First-principles data

compound, symmetry, case, method, remark, result
Sc2O(100) surface, I4_1/amd, d_slab = 10.9 Å, HSE06, -, D(E) averaged from about 0.2 eV below to about 0.2 eV above E_F 0.435 states/eV per atom
CoCuSn2(11-20) surface, P-6m2, d_slab = 10.0 Å, HSE06, -, D(E) averaged from about 0.2 eV below to about 0.2 eV above E_F 0.295 states/eV per atom; near-E_F spin polarization 0.49 %; maximum site-projected spin moment 1.941 μB
Ga3N2P, P3m1, -, v2-sregTM, -, D(E) averaged from about 0.2 eV below to about 0.2 eV above E_F 0.061 states/eV per atom
Hf4MnRh3(110) surface, P4/mmm, d_slab = 9.1 Å, HISS, -, D(E) averaged from about 0.2 eV below to about 0.2 eV above E_F 0.312 states/eV per atom
Au5Ag2Al(100) surface, Pbam, d_slab = 14.0 Å, r2SCAN, doubtful, D(E) averaged from about 0.2 eV below to about 0.2 eV above E_F 0.235 states/eV per atom
Hf2Ta2C3, C2/m, -, HSE06, -, D(E) averaged from about 0.2 eV below to about 0.2 eV above E_F 0.243 states/eV per atom
TiCrC(11-20) surface, R3m, d_slab = 5.9 Å, r2SCAN, -, D(E) averaged from about 0.2 eV below to about 0.2 eV above E_F 0.682 states/eV per atom
WPd5Cu4(110) surface, P4/mmm, d_slab = 3.9 Å, optB88-vdW, -, D(E) averaged from about 0.2 eV below to about 0.2 eV above E_F 0.722 states/eV per atom
manganese, P6_3/mmc, -, PBEsol, -, D(E) averaged from about 0.2 eV below to about 0.2 eV above E_F 1.339 states/eV per atom
MgY2Se3, -, "(001) thin film, ≈9-Å-thick layer with the outermost Y substituted by Dy, indices in the ordered crystal's lattice basis", r2SCAN, -, D(E) averaged from about 0.2 eV below to about 0.2 eV above E_F 1.667 states/eV per atom; near-E_F spin polarization -76.23 %; maximum site-projected spin moment 4.555 μB
La5P4Sb(100) surface, C2/m, d_slab = 12.4 Å, vdW-DF-cx, -, D(E) averaged from about 0.2 eV below to about 0.2 eV above E_F 0.254 states/eV per atom
SrYAu2Zn2(11-20) surface, P-3m1, d_slab = 4.5 Å, PBEsol, doubtful, D(E) averaged from about 0.2 eV below to about 0.2 eV above E_F 0.812 states/eV per atom
Y3Ge2, P4/mbm, -, r2SCAN, -, D(E) averaged from about 0.2 eV below to about 0.2 eV above E_F 0.810 states/eV per atom
Hf2GeN, P6_3/mmc, -, HSE06, -, D(E) averaged from about 0.2 eV below to about 0.2 eV above E_F 0.286 states/eV per atom
Fe4Pt, I4/m, -, PBEsol, -, D(E) averaged from about 0.2 eV below to about 0.2 eV above E_F 0.754 states/eV per atom; near-E_F spin polarization -29.67 %; maximum site-projected spin moment 2.668 μB
AgCu3(100) surface, P4/nmm, d_slab = 4.1 Å, PBEsol, -, D(E) averaged from about 0.2 eV below to about 0.2 eV above E_F 0.309 states/eV per atom